Computed values

Calculations on N(CH3)3 transfer from adsorbed AlH2(N(CH3)3) to the Ru(0001) surface (leaving adsorbed AlH2) with optB88-vdW//rev-vdW-DF2 (remark: this method puts whole depositions too far uphill) yield a reaction energy (each species adsorbed separately) of 0.51 eV.

Calculations on the H-transfer step from adsorbed CHCHCHCHCHCO to the Rh(111) surface, CHCHCHCHCHCO* → CCHCHCHCHCO* + H* with rev-vdW-DF2 (remark: not checked against measurements) yield a reaction energy (each species adsorbed separately) of -0.23 eV.

Calculations on the reaction [C4H9S]* + HfCl4 → Cl* + [C4H9S]HfCl3 at a full inhibitor layer of butanethiol (bound by BuSH → C4H9S* + ½ H2; 5.9 per nm²) on bare Mo(110) (1.54 nm² cell) with rev-vdW-DF2//r2SCAN+rVV10 (remark: not checked against measurements) yield a reaction energy (from the separated reactants to the separated products) of 2.34 eV.

With rev-vdW-DF2//r2SCAN+rVV10, we obtain for the reaction N-H* + MoCl5 → N-MoCl4* + HCl at a full inhibitor layer of butanoic acid (bound by nPrCOOH + NH2* → C4H7O2* + NH3; 4.3 per nm²) on a-Si3N4 with 4.3 NH2/nm² and 4.3 NH/nm² (in-plane cell area 1.16 nm²) (remark: not checked against measurements; its edge-sharing tetrahedra may be unusually reactive; one patch of a glass that a learned potential made; the separated products may be too high; the slab has a lower form) a reaction energy (from the separated reactants to the separated products) of 0.02 eV.

Calculations on Ir(cyclo[CCHCHCHCH])(C2H4)2* → Ir(C2H4)2* + cyclo[CCHCHCHCH]* on the Al/Ir-terminated IrAl(110) surface with RPBE//rev-vdW-DF2 (remark: this method puts whole depositions too far uphill) yield a reaction energy (each species adsorbed separately) of -0.02 eV.

Calculations on the reaction Al-O + H2S → Al-SH + H-O of one molecule with one Al-O bond in Al2O3 in non-crystalline form (for one representative 1.75 Å Al–O bond, attacked Al coordinated by 4 O, leaving O by 3 Al, at 123° and 132° to the breaking bond) with r2SCAN+rVV10 (remark: this method missed its lab check on reaction energies; a learned potential made the glass; other bonds change too; the search is unsure in glasses with a metal; the attacked bond doesn't fully break) yield a reaction energy (from the free gas and the empty glass, negative if favourable) of 3.09 eV.

Calculations on the reaction Si-H* + Ru(EtCp)(dmpd) → Si-Ru(dmpd)* + EtCpH (with further changes of bonds; Ru(EtCp)(dmpd) = (2,4-dimethylpentadienyl)(ethylcyclopentadienyl)ruthenium) on silicon (100) surface, 2×1 dimer reconstruction, with one hydrogen atom on each dimer atom (in-plane cell area 1.18 nm²) with r2SCAN+rVV10 (remark: not checked against measurements; other bonds change too) yield a reaction energy (from the separated reactants to the separated products) of 0.55 eV and a desorption energy of the gaseous product of 0.22 eV.

Calculations on the reaction GeH2(g) → GeH2* (addition to dangling bonds; the Ge atom bridges the two sites) at two bonded surface atoms (bare Ge and bare Ge) on otherwise H-covered Si(110) (1.25 nm² cell) with rev-vdW-DF2//r2SCAN+rVV10 (remark: not checked against measurements) yield a reaction energy (from the separated reactants to the product) of -1.88 eV.

With r2SCAN+rVV10//rev-vdW-DF2, we obtain for cyclo[CCH2CH2CHCH(O)CH2CH2CH]* + O* → cyclo[CCCH2CH2CH(O)CHCH2CH2]* + OH* on Ir(211) (remark: not checked against measurements) a reaction energy (each species adsorbed separately) of -0.45 eV.

Calculations on the reaction cod* → cyclo[CCH2CH2CHCHCH2CH2CH]* + H* on Si-terminated IrSi(011) (axes b < a < c) (cod: 1,5-cyclooctadiene) with r2SCAN+rVV10//rev-vdW-DF2 (remark: not checked against measurements) yield a reaction energy (each species adsorbed separately) of 0.32 eV.

With RPBE//rev-vdW-DF2, we obtain for the reaction WO2(C2H4)Cl* → WO2Cl* + C2H4* on W(110) (remark: this method puts whole depositions too far uphill) a reaction energy (each species adsorbed separately) of -0.55 eV.

Calculations on the ligand transfer F* + SiCl4 → Cl* + SiFCl3, which hands Cl to a top Hf atom (originally bonded to 5 F and 3 O; already with 2 Cl in place of as many F; already 2.8 Å from its original site) on fluorinated monoclinic HfO2(-111), with 18.3 F per nm² (1.31 nm² cell) with rev-vdW-DF2//r2SCAN+rVV10 (remark: not checked against measurements; other bonds change too; the starting surface has a lower form; the surface is metastable, as it has a lower form) yield a reaction energy (from the separated reactants to the separated products) of -0.05 eV and a desorption energy of the gaseous product of 0.71 eV.

Calculations on the etch step (*O)3HfF + HF(g) + H2O(g) → (*O)2HfF2···*OH + H2O(g) (HF adding across the Hf-O back bond, with H2O as the proton's relay; Hf in place of the reacting Si atom) on (101)-oriented α-cristobalite SiO2 with 4.9 single surface silanol groups per square nanometer (A_cell = 1.63 nm²) with RPBE//r2SCAN+rVV10 (remark: not checked against measurements) yield a reaction energy (from the separated reactants to the separated products) of -0.52 eV, a reaction energy (from the separated reactants to the separated products, at the best site found) of -0.91 eV and a reaction energy (from the separated reactants to the adsorbed products, before desorption) of -1.02 eV.

With RPBE//rev-vdW-DF2, we obtain for the elementary step TaF5(ads) + Al(ads) → TaF4(ads) + AlF(ads) on the Al-terminated (110) surface of Al3Ta (remark: this method puts whole depositions too far uphill) a reaction energy (each species adsorbed separately) of -0.18 eV.

With rev-vdW-DF2//r2SCAN+rVV10, we obtain for the reaction BuSH → C4H9S* + H* (by C-H scission; BuSH = butanethiol) on clean C54-TiSi2(001) (in-plane cell area 1.57 nm²) (remark: not checked against measurements; other bonds change too; the slab has a lower form) a reaction energy (from the separated reactants to the adsorbed products) of -0.59 eV.